First-principles data

Ni9Sn2Sb (P4/mmm), Fe substituting for Ni (site 4 of 4), 1 in 36 by PBEsol → average DOS within approximately ±0.4 eV of the Fermi level 0.661 states/eV per atom, spin polarisation in the vicinity of the Fermi level -5.94 %, M$_{tot}$ per cell 1.384 Bohr magnetons, largest local spin magnetic moment μ$_{spin}$ 2.026 Bohr magnetons
Pd2MnTe4 (I41/amd), Sb substituting for Te, 1 in 16 by HSE06 → average DOS within approximately ±0.4 eV of the Fermi level 0.453 states/eV per atom, spin polarisation in the vicinity of the Fermi level -11.31 %, M$_{tot}$ per cell 13.19 Bohr magnetons, largest local spin magnetic moment μ$_{spin}$ 4.082 Bohr magnetons
HfZrSn (P31m), Ti substituting for Hf, 1 in 9 by rev-vdW-DF2 → average DOS within approximately ±0.4 eV of the Fermi level 0.654 states/eV per atom
SnZn2Sb2 (I4cm) by PBEsol (remark: doubtful) → average DOS within approximately ±0.2 eV of the Fermi level 0.241 states/eV per atom
CoPt$_{3}$, (111) slab, approx. thickness 11 Å, Fe instead of the outermost Co by r2SCAN → average DOS within approximately ±0.2 eV of the Fermi level 0.828 states/eV per atom, spin polarisation in the vicinity of the Fermi level -21.37 %, largest local spin magnetic moment μ$_{spin}$ 3.547 Bohr magnetons
Rb2MoWCl12 (R-3m) by optPBE-vdW → calculated E$_{gap}$ 0.00 eV
Mn$_{4}$GeS$_{8}$ (001) surface (F-43m), 9.3 Å thick film by PBEsol → work function Φ 4.98 eV
AgSb2F12 (P-1), sheet, 1 layer by rVV10 → work function Φ 9.72 eV
IrPtGe$_{4}$, (110) slab, approx. thickness 8 Å, Ru instead of the outermost Ir by r2SCAN → work function Φ 4.72 eV
La$_{4}$AsTe$_{7}$ (P-4m2), neutral vacancy on the Te sublattice (site 3 of 5), 24 atoms per supercell, pure elements as reference by r2SCAN (remark: doubtful) → ΔE$_{f}$ 0.12 eV
ScAl$_{3}$Se$_{4}$Te$_{2}$ (C2) by PBEsol → heat of formation -0.78 eV atom⁻¹
K$_{2}$CuNbS$_{4}$ (100) surface (Fddd), 4.1 Å thick film by PBEsol → γ$_{surf}$ 1.10 J/m2
Ga$_{6}$Te$_{4}$SeS, neutral vacancy on the Te sublattice (site 4 of 4) in a sheet, 60 atoms per supercell, pure elements as reference by r2SCAN → ΔE$_{f}$ 2.32 eV
FeCoAl$_{2}$, (110) slab, thickness: approx. 8 Å by r2SCAN → average DOS within approximately ±0.2 eV of the Fermi level 0.661 states/eV per atom, spin polarisation in the vicinity of the Fermi level -49.80 %, largest local spin magnetic moment μ$_{spin}$ 2.604 Bohr magnetons
ZrRuAl (P31m), neutral Zr on the Al site, supercell size: 27 atoms by r2SCAN → average DOS within approximately ±0.4 eV of the Fermi level 0.616 states/eV per atom
Sc4IrNi2Zn (R-3m) by LDA → average DOS within approximately ±0.4 eV of the Fermi level 0.677 states/eV per atom
MnAuCuAl (110) surface (F-43m), 6.5 Å thick film by LDA → work function Φ 4.71 eV
Hf$_{4}$TiS$_{10}$ (P-3m1), Ti-site Sb, 1 in every 4 substituted by TM (remark: doubtful: it includes the strain energy of another functional's geometry) → substitution energy 3.24 eV
Fe$_{2}$GeO$_{5}$ (001) surface (Cmcm), 4.7 Å thick film by HSE06 (remark: doubtful: this k-mesh is coarse for a metal) → work function Φ 6.47 eV
CsSnSb (P6$_{3}$mc), Sb-site Si, 1 in every 8 substituted by PBEsol (remark: doubtful) → substitution energy 1.24 eV
kesterite-type Cu$_{2}$ZnSnS$_{4}$, Zn-site Na, 1 in every 4 substituted by HSE06 (remark: doubtful: it includes the strain energy of another functional's geometry) → substitution energy 0.98 eV
Hf4ZrCu (P4/mmm), (101) surface, 12.1 Å film by MACE-MPA-0 (machine-learned potential) → γ$_{surf}$ 1.86 J/m2
ZrPd$_{2}$Si$_{2}$ (I4/mmm), Si-site As, 1 in every 10 substituted by PBEsol → substitution energy 0.73 eV
Ti$_{8}$ZnSb$_{2}$ (C2/m) by PBEsol → wavenumber of the lowest-lying optical phonon at the Brillouin zone centre (negative if imaginary) 85.16 1/cm
Cu2SiTe3 (Imm2), (100) surface, 8.4 Å film by PBEsol → work function Φ 4.82 eV
Ti$_{6}$IrPd (Pm-3), Ir-site Ag, 1 in every 4 substituted by LDA → average DOS within approximately ±0.4 eV of the Fermi level 1.389 states/eV per atom
BaCu$_{2}$P$_{4}$ (010) surface (Fddd), 10.0 Å thick film by r2SCAN → average DOS within approximately ±0.2 eV of the Fermi level 0.147 states/eV per atom
Ge3Si2C (P3m1), (11-20) surface, 9.3 Å film by HSE06 (remark: doubtful: the gap is so narrow that the bands may be crossed or inverted) → calculated E$_{gap}$ 0.14 eV
In$_{2}$GaAl$_{2}$As$_{5}$ (C2/m) by HSE06 (remark: doubtful: it includes the strain energy of another functional's geometry) → heat of formation -0.14 eV atom⁻¹
Hf$_{2}$IrSi$_{2}$ (P4/mbm) by PBEsol (remark: doubtful: two programs disagree under PBEsol) → imaginary refractive index (589 nm) 2.326
TeAsI (P2$_{1}$/m) by r2SCAN+D3(BJ) → heat of formation -0.24 eV atom⁻¹
RbZnP (P63/mmc) by PBEsol → Debye temperature Θ$_{D}$ from the average sound velocity 295.7 K